Computed values

Sc₂Au₂SnGe [P4̄m2]; PET-OMat-S (machine-learned potential); elastic constant C44 51.86 GPa; Poisson's ratio (Hill average) 0.310
InAlS₃ [R3c]; SevenNet-0 (machine-learned potential); elastic constant C44 27.36 GPa; Poisson's ratio (Hill average) 0.324; longitudinal speed of sound in a polycrystal 5.407 km/s; transverse speed of sound in a polycrystal 2.761 km/s; elastic Debye temperature 340.3 K
Sb₂SSeTe [R3m]; PET-MAD-S 1.6+D3(BJ) (machine-learned potential); elastic constant C44 21.57 GPa; Poisson's ratio (Hill average) 0.275
Cs₃As₂I₉ [P3̄m1]; PET-OMat-S (machine-learned potential); elastic constant C44 2.40 GPa; highest zone-centre vibration of the computed cell 174.8 cm⁻¹; Poisson's ratio (Hill average) 0.263; longitudinal speed of sound in a polycrystal 1.572 km/s; transverse speed of sound in a polycrystal 0.892 km/s; elastic Debye temperature 82.30 K